We ran HSE06 on an O vacancy with added NH near the interface of SiO2 on Si(001) (model 2) (z = 0.2 Å into amorphous SiO$_{2}$, with z = 0 at interface 1) (remark: one site in one model; the passivant doesn't stay bonded at the defect; this method missed its lab check) and found that its A$_{iso}$(29Si) of the atom with the highest spin population, q = -1 is -287.3 MHz.

When V_O+F near the interface of the HfO$_{2}$/SiO$_{2}$/Si(001) stack (model 2) (0.0 Å deep in Si, interface 1, top SiO$_{2}$/Si(001) interface) is calculated with HSE06 (remark: one site in one model; this method missed its lab check), the A$_{iso}$(29Si) of the atom with the highest spin population, q = 0 is -315.0 MHz.

When near-interfacial V_O (F added) in Si$_{4}$O$_{5}$N$_{2}$/Si(001) (z = 1.5 Å into amorphous Si$_{4}$O$_{5}$N$_{2}$, with z = 0 at interface 1) is calculated with HSE06 (remark: one site in one model; the passivant doesn't stay bonded at the defect; its rebonding leaves an atom further out short of a bond; this method missed its lab check), the A$_{iso}$(29Si) of the atom with the highest spin population, q = 0 is -167.3 MHz.